Compound; Space group; System; Functional; Result
BeZn4S3Te2; R3m; (11-20) surface, 3.9 Å film; HSE06; "average distance from each atom to its closest neighbor 2.286 angstrom; slab thickness d between the centres of the outermost atoms 3.029 angstrom; closest atom–atom distance 2.004 angstrom"
Sc3PtGa2Al3(10-10) slab; P-62m; 11.5 Å thick; r²SCAN; "average distance from each atom to its closest neighbor 2.658 angstrom; slab thickness d between the centres of the outermost atoms 10.37 angstrom; closest atom–atom distance 2.572 angstrom"
MgTi2Ir2; -; slab model of the (101) surface, about 11 Å thick, orientation given in the ordered crystal's axes, with ruthenium in place of the outermost iridium; PBEsol; "average distance from each atom to its closest neighbor 2.556 angstrom; z_max − z_min of the atomic positions 9.975 angstrom; minimum distance d_min from a substitution site to any atom in the rest of the slab 2.314 angstrom"
CaPdAuAg(100) slab; I-4m2; 8.3 Å thick; r²SCAN; "average distance from each atom to its closest neighbor 2.847 angstrom; slab thickness d between the centres of the outermost atoms 6.777 angstrom; closest atom–atom distance 2.751 angstrom"
Y4AsTe3(100) slab; I4/mmm; 9.0 Å thick; r²SCAN; "average distance from each atom to its closest neighbor 2.908 angstrom; slab thickness d between the centres of the outermost atoms 6.571 angstrom; closest atom–atom distance 2.716 angstrom"
Nb3Ga2C(001) slab; P4132; 3.5 Å thick; r²SCAN; "average distance from each atom to its closest neighbor 2.280 angstrom; slab thickness d between the centres of the outermost atoms 2.644 angstrom; closest atom–atom distance 2.034 angstrom"
Ta3Mo; -; slab model of the (100) surface, ~9 Å slab cut parallel to {110} of the cubic parent structure, with V occupying the outermost Mo sites; PBEsol; "average distance from each atom to its closest neighbor 2.674 angstrom; z_max − z_min of the atomic positions 6.641 angstrom; minimum distance d_min from a substitution site to any atom in the rest of the slab 2.624 angstrom"
Y2AuAg3(110) slab; P4mm; 10.4 Å thick; r²SCAN; "average distance from each atom to its closest neighbor 2.938 angstrom; slab thickness d between the centres of the outermost atoms 8.109 angstrom; closest atom–atom distance 2.889 angstrom"
ScCo6Ge6(10-11) slab; P6/mmm; 11.3 Å thick; r²SCAN; "average distance from each atom to its closest neighbor 2.390 angstrom; slab thickness d between the centres of the outermost atoms 10.29 angstrom; closest atom–atom distance 2.268 angstrom"
ZrMoN; P4/nmm; (100) surface, 6.4 Å film; r²SCAN; "average distance from each atom to its closest neighbor 2.135 angstrom; slab thickness d between the centres of the outermost atoms 4.815 angstrom; closest atom–atom distance 2.054 angstrom"
TiNiAl6(010) slab; C2/m; 5.9 Å thick; PBEsol; "average distance from each atom to its closest neighbor 2.566 angstrom; slab thickness d between the centres of the outermost atoms 4.482 angstrom; closest atom–atom distance 2.386 angstrom"
CoNi2Al4(001) slab; C2/m; 12.4 Å thick; r²SCAN; "average distance from each atom to its closest neighbor 2.404 angstrom; slab thickness d between the centres of the outermost atoms 11.23 angstrom; closest atom–atom distance 2.319 angstrom"